[r2SCAN+rVV10 on rev-vdW-DF2 geometries] (111) face of bare gold, ordered monolayer of the carboxylic acid C9H18O2 (R-COOH → RCOO* + ½ H2, R = octyl), grafting density 3.92 molecules/nm², 2 per simulation cell (remark: not checked against measurements; without the herringbone reconstruction): energy of reaction per attached molecule starting from the unfunctionalised substrate and the gas (negative if downhill) = -0.38 eV, Φ_bare = 5.30 eV
[rev-vdW-DF2//r2SCAN+rVV10] disordered RuO2 layer on Ru(0001), with 3.8 OH per nm² (a model of ruthenium's native oxide), reaction O-H* + MoOF4 → O-MoOF3* + HF, 1.57 nm² cell (remark: not checked against measurements; its electronic state is in doubt; one patch of a glass that a learned potential made): reaction energy from the separated reactants to the adsorbed products = -0.88 eV, reaction energy including product desorption, relative to the separated reactants = -0.51 eV, reaction energy including product desorption, relative to the separated reactants, with the surface annealed = -0.76 eV, product desorption energy = 0.37 eV
[r2SCAN] amorphous InGaZnO4 of low density (5.24 g/cm³) (remark: a learned potential made the glass): share of linked metal-oxygen polyhedra that share a corner = 82 %, share of linked metal-oxygen polyhedra that share an edge = 18 %, share of linked metal-oxygen polyhedra that share a face = 0 %
[scalar-relativistic r2SCAN] isolated Sn⁰–Bi⁰ atom pair, lowest state identified, spin-unrestricted SCF: twice the total spin projection (2S_z) at 1.6 Å = 1, twice the total spin projection (2S_z) at 1.8 Å = 1, twice the total spin projection (2S_z) at 2 Å = 1, twice the total spin projection (2S_z) at 2.2 Å = 1, twice the total spin projection (2S_z) at 2.4 Å = 1
[RPBE//rev-vdW-DF2] Al(CH3)3(ads) on (Al,Sc)-terminated Al3Sc(111) with preadsorbed Al (16.4 nm⁻²), surface cell area 1.16 nm² (remark: the same calculation in rev-vdW-DF2 missed its lab check on clean surfaces; the surface itself rearranges; an adsorbed state may be short-lived): chemisorption or physisorption energy (negative if bound) = -0.50 eV, E_ads − E_ads(clean surface), positive if weaker = -0.30 eV
[HSE06-D3(BJ)//r2SCAN+rVV10] methylated amorphous SiO2 (a model of SiOCH), with 2.8 Si-CH3 and 1.4 OH per nm², reaction O-[C3H9Si]* + AlEt3 → O-AlEt2* + [C3H9Si]Et (AlEt3 = triethylaluminium) at a full inhibitor layer of (dimethylamino)trimethylsilane (bound by SiMe3(NMe2) + H* → SiC3H9* + C2H7N; 0.7 per nm²), 1.45 nm² cell (remark: not checked against measurements; one patch of a glass that a learned potential made; the slab may have a lower form): ΔE‡ relative to the separated reactants = 0.80 eV, activation barrier from the adsorbed state = 1.62 eV, reaction energy from the separated reactants to the adsorbed products = -1.14 eV, reaction energy including product desorption, relative to the separated reactants = -0.67 eV
[RPBE + defect scattering theory] Rh2Si (space group Pnma), N interstitial (N_i) (remark: not checked against measurements): average residual resistivity per at.% over crystal directions, dilute limit = 42.1 μΩ cm per at.%
[r2SCAN+rVV10] non-crystalline HfO2 carrying 6.7 OH per nm² of surface, C atom (bonded to 2 H and 2 C; one of 4 alike) of intact adsorbed HexSH, adsorbed at an areal density of 0.84/nm² (remark: one small patch, and a learned potential made the glass): C–H bond length = 1.10 Å, shortest C–C bond length = 1.52 Å, upper end of the C–C bond-length range = 1.53 Å, vertical position with respect to the top non-H surface atom prior to adsorption = 0.4 Å
[rev-vdW-DF2] single Si_Al defect 4.0 Å beneath the Al-terminated Al3Ti(110) surface (remark: this method missed its lab check on pure metals): substitution energy of Si for Al relative to bulk Si and bulk Al = -0.32 eV
[RPBE//rev-vdW-DF2] dissociation of adsorbed MoOBr2 into adsorbed MoOBr and Br on Mo(111) (remark: this method puts whole depositions too far uphill): energy change of the surface reaction, each species adsorbed on its own = -0.25 eV
[transition-state theory on r2SCAN+rVV10] amorphous MoO3 with an OH density of 4.1 nm⁻², as a model of native Mo oxide, reaction O-H* + Hf(MeCp)2Me(OMe) → O-Hf(MeCp)2Me* + MeOH (Hf(MeCp)2Me(OMe) = methoxo(methyl)bis(methylcyclopentadienyl)hafnium), 1.46 nm² supercell, gas pressure 10 Pa (remark: this method missed its lab check on sticking probabilities; a lower, reacted state exists; an electron probably moves on adsorption; an upper limit; from a constrained structure, not a true saddle; one patch of a glass that a learned potential made; with estimated vibrations): log10 of net reaction events per site per second at 150 °C, disregarding competing reactions = 4.1, log10 of net reaction events per site per second at 250 °C, disregarding competing reactions = 3.9, log10 of net reaction events per site per second at 350 °C, disregarding competing reactions = 2.9, log10 of net reaction events per site per second at 450 °C, disregarding competing reactions = 2.0
[PBE0-D3(BJ)//ωB97X-D3(BJ)] gas-phase dissociation Htriaz → (CH3)2CHNN + NHiPr, parent molecule: 1,3-diisopropyltriazene (remark: not checked against measurements): bond cleavage energy at 0 K = 1.99 eV